optB88-vdW//rev-vdW-DF2 gives the reaction Ti(C6H6)* → Ti(cyclo[CCHCHCHCHCH])* + H* on Si-terminated C54-TiSi2(111) (remark: the same calculation in rev-vdW-DF2 missed its lab check; the barrier may be too low, as DFT didn't follow the whole path) an activation energy from the adsorbed reactant of 1.93 eV.